Simulation summary

| formula | symmetry | case | functional | remark | result | experiment |
|---|---|---|---|---|---|---|
| one extra Sb atom in 7% F fluorosilicate glass (SiOF) | - | cell average, taking the minimum-energy configuration from each cell | DD-PBE0 on r2SCAN geometries | not checked against measurements; the glass is a bond-switching model | (2+/3+) CTL above the VBM 3.07 eV; (+/2+) CTL above the VBM 3.94 eV; (0/+) CTL above the VBM 5.61 eV; (-/0) CTL above the VBM 8.60 eV | - |
| α-Al2O3 | R-3c | P on Al's site | DD-RSH-CAM | a charge may not be stable; the host's gap may be too wide | (3-/2-) CTL above the VBM 8.29 eV; (3-/2-) CTL below the CBM 1.69 eV; (4-/3-) CTL above the VBM 8.45 eV; (4-/3-) CTL below the CBM 1.53 eV | - |
| OH group replacing one Se atom in a suspended 1T-HfSe2 monolayer | - | - | rev-vdW-DF2 | depends on the cell's size; one charge is never the lowest in HSE06 (negative U); such values missed their lab check | (-/0) CTL above the VBM 0.66 eV; (-/0) CTL below the CBM -0.09 eV; (0/-1) charge transition level relative to the vacuum level -5.03 eV | - |
| monoclinic HfO2 | P21/c | Mn on Hf's site, in its lowest form at each charge | DD-r2SCAN | not checked against measurements | (-/0) CTL above the VBM 2.29 eV; pressure coefficient of ε(0/-1) − EV 35 meV/GPa; pressure coefficient of the depth of the (0/-1) charge transition level below the conduction band edge -27 meV/GPa | - |
| an adatom of Ni on free-standing monolayer 2H-WS2 | - | - | dielectric-dependent range-separated hybrid r2SCAN | such values missed their lab check | (0/+) CTL above the VBM 0.63 eV; (0/+) CTL below the CBM 2.29 eV; (+1/0) charge transition level relative to the vacuum level -5.80 eV | - |
| zinc-blende ZnTe | - | Sb atom occupying a Zn lattice site | r2SCAN+rVV10 with HSE06 band edges | spin-orbit coupling matters here, and is left out | (0/+) CTL above the VBM 1.30 eV; (0/+) CTL below the CBM 1.02 eV; (-/0) CTL above the VBM 1.69 eV; (-/0) CTL below the CBM 0.63 eV | - |
| InAl7N8 | Cm, #8 | Ru atom occupying an Al lattice site, ordered alloy, Wyckoff position 4b, coordinated by 4 N at an average distance of 1.90 Å | r2SCAN with HSE06 band edges | less sure for a partly filled d or f shell; a charge may not be stable; the host's gap may be too narrow | (2-/-) CTL above the VBM 4.27 eV; (2-/-) CTL below the CBM 0.26 eV | - |
| zinc-blende GaAs | F-43m | B on As's site | r2SCAN with HSE06 band edges + a hydrogenic model with r2SCAN's band mass | spin-orbit coupling matters here, and is left out | (-/0) CTL above the VBM 0.03 eV; (-/0) CTL below the CBM 1.33 eV; (2-/-) CTL above the VBM 0.12 eV; (2-/-) CTL below the CBM 1.24 eV | GaAs (F-43m): defect level above the valence band 78 meV (for B, acceptor, B on As site, 0/- transition), defect level above the valence band 203 meV, or 0.203 eV (for B, double acceptor, second level, B on As site), defect level above the valence band 78 meV (for B, double acceptor, first level, B on As site) |
| α-AlF3 | R-3c | C on F's site | hybrid DFT (HSE06) | the host's gap may be too narrow | (2+/3+) CTL above the VBM 3.35 eV; (2+/3+) CTL below the CBM 7.19 eV; (+/2+) CTL above the VBM 3.77 eV; (+/2+) CTL below the CBM 6.76 eV; (0/+) CTL above the VBM 5.03 eV; (0/+) CTL below the CBM 5.51 eV | - |
| Re substituting for W in an isolated 2H-WSe2 monolayer biaxially stretched by 2% | - | - | rev-vdW-DF2 | such values missed their lab check | (0/+) CTL above the VBM 0.85 eV; (0/+) CTL below the CBM 0.52 eV; (+1/0) charge transition level relative to the vacuum level -4.56 eV; (-/0) CTL above the VBM 1.61 eV; (-/0) CTL below the CBM -0.25 eV; (0/-1) charge transition level relative to the vacuum level -3.79 eV | - |
| cobalt interstitial in amorphous Si2N2O | - | cell average, taking the minimum-energy configuration from each cell | r2SCAN+rVV10 on r2SCAN geometries | not checked against measurements; a learned potential made the glass; the guest binds to a flaw of the glass in some cells | (+/2+) CTL above the VBM 0.48 eV; (0/+) CTL above the VBM 1.49 eV; (-/0) CTL above the VBM 2.54 eV | - |
| hafnium(IV) silicate | I41/amd, #141 | Si vacancy, ground-state structure at each charge state q | HSEsol | a doubtful state; not checked against measurements | (4-/-) CTL above the VBM 3.11 eV; pressure coefficient of ε(-1/-4) − EV 6 meV/GPa; pressure coefficient of the depth of the (-1/-4) charge transition level below the conduction band edge 17 meV/GPa | - |
| single selenium atom adsorbed on a suspended InSe monolayer | - | - | dielectric-dependent range-separated hybrid r2SCAN | the defect holds the carrier little better than the perfect sheet does; the same atoms are lower as another defect; such values missed their lab check | (+/2+) CTL above the VBM -0.25 eV; (+/2+) CTL below the CBM 3.43 eV; (+2/+1) charge transition level relative to the vacuum level -7.19 eV | - |
| monoclinic ZrO2 | P21/c | Hg on Zr's site, net spin 1 μB at charge +1 and 0 μB at charge 0, in a metastable form at charge +1 | DD-r2SCAN | - | (0/+) CTL above the VBM 1.28 eV; (0/+) CTL below the CBM 4.73 eV | - |
| molybdenite (moly disulfide) | P63/mmc, #194 | Ni at an interstitial site | DD-RSH-CAM | a lower state may be missing; less sure for a partly filled d or f shell; a charge may not be stable; this method missed its lab check | (+/2+) CTL above the VBM 0.98 eV; (+/2+) CTL below the CBM 0.49 eV; (0/+) CTL above the VBM 1.17 eV; (0/+) CTL below the CBM 0.30 eV | - |
| zinc-blende indium monophosphide | - | Si atom occupying a P lattice site, spin magnetic moments of 1 and 0 μB in charge states 0 and -1, respectively | DFT (r2SCAN) | depends on the cell's size; this method missed its lab check | (-/0) CTL above the VBM 0.11 eV; (-/0) CTL below the CBM 0.92 eV | InP (F-43m): defect level above the valence band 0.03 eV (for Si, acceptor) |